Simulation summary

hydroxylated bixbyite In2O3(111) surface with 3.4 bridging OH groups per nm², surface In atom (bonded to 5 O, and to O of the adsorbate; 1.4 Å below the adsorbate-free surface's top heavy atom; one of 2 alike) beside the adsorbed product of the step OH* + CF3COOH → O2CCF3* + H2O, coverage 0.56 per nm² by HSE06 ΔSCF on r²SCAN+rVV10 geometries (remark: its lab check passed, but had no case like this; the product may have lower forms) -> core-level In 3d5/2 binding-energy shift (relative to the substrate's own line) 0.21 eV
W(110)-(2×1) with 0.5 ML of O in threefold hollow sites, In atom (in C2H6In; bonded to 2 C, and to 3 W of the surface) of the adsorbed product of the step InMe3 → InMe2* + Me*, coverage 0.88 per nm² by RPBE ΔSCF on r²SCAN+rVV10 geometries (remark: not checked against measurements; the product may have lower forms) -> core-level In 3d5/2 binding-energy shift (relative to In bonded to 3 C in gaseous InMe3, after adding the adsorbate-free surface's work function) -1.48 eV
bare, unpassivated (110) InP, In atom (in C2H6In; bonded to 2 C, and to 2 P of the surface) of the adsorbed product of the step InMe3 → InMe2* + Me*, coverage 0.68 per nm² by r²SCAN ΔSCF on r²SCAN+rVV10 geometries (remark: not checked against measurements; the product may have lower forms) -> core-level In 3d5/2 binding-energy shift (relative to In bonded to 3 C in gaseous InMe3) -1.14 eV, initial-state part of the In 3d5/2 shift (relative to In bonded to 3 C in gaseous InMe3) 1.05 eV, final-state (screening) part of the In 3d5/2 shift (relative to In bonded to 3 C in gaseous InMe3) -2.19 eV